{"formula": "hexagonal dichromium nitride(10-10)", "case": "16.3 Å thin film", "experimental value": "Cr2N (P-31m): work function 3.45 eV (film, 298 K, ion-plasma coating on steel, glow-discharge cleaned, contact potential difference)", "xc": "optPBE-vdW", "electron work function [eV]": 4.55}
{"formula": "TiFe2Rh intermetallic", "case": "slab cut parallel to the (110) plane, film thickness ~8 Å", "xc": "PBEsol", "remark": "doubtful", "electron work function [eV]": 4.63}
{"formula": "HfTiBi", "sg": "Pnma", "case": "(100) surface, 10.9 Å film", "xc": "r²SCAN", "electron work function [eV]": 3.08}
{"formula": "Bi2S2Se", "case": "I(Se) in a sheet, substitution level 1/7", "xc": "HSE06", "remark": "doubtful", "electron work function [eV]": 4.79}
{"formula": "TaIr intermetallic", "sg": "I4_1/amd", "case": "(100) surface, 9.7 Å thin film", "xc": "HSE06", "electron work function [eV]": 4.52}
{"formula": "BaSrMgPd", "sg": "R3m", "case": "(11-20) surface, 6.9 Å film", "xc": "HSE06", "electron work function [eV]": 2.70}
{"formula": "TiTa2Nb6 intermetallic", "sg": "C2/m", "case": "(001) surface, 10.0 Å thin film", "xc": "r²SCAN", "electron work function [eV]": 3.89}
{"formula": "magnesium copper phosphide (MgCu4P2)", "sg": "P4_2/mnm", "case": "(001) surface, 7.4 Å thin film", "xc": "HSE06", "remark": "doubtful", "electron work function [eV]": 5.39}
{"formula": "In3GaAs2Sb2(100)", "sg": "C2/m", "case": "6.7 Å thin film", "xc": "r²SCAN", "remark": "doubtful", "electron work function [eV]": 4.26}
{"formula": "RuRh5Al6 intermetallic", "sg": "Immm", "case": "(001) surface, 12.6 Å thin film", "xc": "HSE03", "electron work function [eV]": 4.72}
{"formula": "W3MoC4", "sg": "P-6m2", "case": "(11-20) surface, 5.8 Å film", "xc": "HSE06", "electron work function [eV]": 4.60}
{"formula": "cobalt silicide (Co3Si)", "case": "slab cut parallel to the (100) plane, approximately 8 Å thick, with Rh on the outermost Co sites", "xc": "HSE06", "remark": "doubtful", "electron work function [eV]": 4.87}
{"formula": "Ag5Al intermetallic", "sg": "P-3m1", "case": "(10-10) surface, 10.0 Å thin film", "xc": "r²SCAN", "electron work function [eV]": 4.18}
{"formula": "yttrium scandium aluminum nitride (Y2Sc2AlN5)", "sg": "C2/m", "case": "(100) surface, 9.4 Å thin film", "xc": "r2SCAN+SOC", "electron work function [eV]": 2.84}
{"formula": "HgBi2 intermetallic", "sg": "P-3m1", "case": "(10-10) surface, 15.6 Å thin film", "xc": "HSE06", "electron work function [eV]": 4.21}
{"formula": "RhPt3 intermetallic", "sg": "I4/mmm", "case": "(100) surface, 9.7 Å thin film", "xc": "HSE06", "electron work function [eV]": 5.66}
{"formula": "PdAu2Zn2 intermetallic", "sg": "R-3m", "case": "(0001) surface, 9.5 Å thin film", "xc": "HISS", "remark": "doubtful", "electron work function [eV]": 4.49}
{"formula": "rhodium manganese telluride (RhMn3Te8)", "case": "Rh(Mn) (q = 0) in a sheet, supercell of 36 atoms", "xc": "HISS", "remark": "doubtful: this k-mesh is coarse for a metal", "electron work function [eV]": 5.06}
{"formula": "Sc2PdAu intermetallic", "sg": "P4/mmm", "case": "(110) surface, 9.4 Å thin film", "xc": "r²SCAN", "electron work function [eV]": 3.49}
{"formula": "Au2Al", "case": "(001) film, about 11 Å thick, with Zn for the outermost Au", "xc": "PBEsol", "electron work function [eV]": 4.14}
{"formula": "U2PN2(10-11)", "sg": "P-3m1", "case": "8.7 Å thin film", "xc": "LDA", "remark": "doubtful", "electron work function [eV]": 2.66}
{"formula": "NbNiSi2", "sg": "P4/nmm", "case": "(100) surface, 3.5 Å film", "xc": "TM", "electron work function [eV]": 4.66}
{"formula": "monoclinic tungsten diphosphide(010)", "case": "7.9 Å thin film", "xc": "PBEsol", "electron work function [eV]": 4.91}
{"formula": "La8PtAu2 intermetallic", "case": "slab cut parallel to the (110) plane, ~10 Å thick, indexed on the ordered crystal's axes, outermost La replaced by Y", "xc": "PBEsol", "electron work function [eV]": 3.00}